[a mean-field microkinetic model on optB88-vdW//rev-vdW-DF2 (worse than guessing on published processes)] Co(acac)2/H2O thermal ALD process for Co on Co(0001), doses: 10 Pa for 2 s then 100 Pa for 10 s, with 5 s purges, acac: acetylacetonate (remark: this model missed its lab check; the model has no sink for the precursor's carbon, so any that stays limits growth; saturation is unsure, as dense layers rebuild the surface; self-limited growth): net Co growth per cycle (300 °C) = 2.4 atoms/nm², net Co growth per cycle (400 °C) = 2.6 atoms/nm²